substrate-free ZrO2 film with a thickness of 6 cation layers, cut parallel to the (010) plane of the polar Pca21 crystal, polar axis c, 2 by 1 supercell, bare, Ti_Zr doping at 1 per 54 Å² cell, dopants in the subsurface cation layer | r²SCAN+rVV10 (remark: not checked against measurements) | site-averaged titanium effective coordination number 5.7 | mean distance from Ti to its bonded neighbours 1.953 Å | mean Ti Bader charge 2.33 e | avg. bond-vector change (far from dopants) 0.02 Å